Q: What does r²SCAN+rVV10 give for the reaction GeH2* → Ge* + H2(g) (elimination from an adsorbed fragment; the group's H leaves with one of its own H atoms) bridging the two atoms of one dimer (Ge and Ge) on otherwise H-covered Si(001)-2×1, with its top layer of Ge (2.36 nm² cell)?
A: The ZPE(separated products) − ZPE(initial state) is -0.13 eV.

Q: What does r²SCAN+rVV10 give for the etch step (*Si)SiF3 + F2(g) → *SiF + SiF4(g) (F2 breaking the last Si-Si back bond) on Si(111), with one H on each top Si atom (1.15 nm² cell)?
A: The ZPVE correction to ΔE_rxn (separated products relative to separated reactants) is 0.07 eV.